First-principles data

1. AcOH in R-3m, neutral Ac interstitial, 24-atom cell: r²SCAN calculated largest energy gap near the Fermi level 2.337 eV, calculated gap between the highest occupied and lowest unoccupied levels 0.000 eV
2. Y₄CNO₂ in I4/mmm, No. 139, neutral N vacancy defect (VN), 32-atom cell, from the pure elements: PET-MAD-S 1.6 (machine-learned potential) defect formation energy 4.36 eV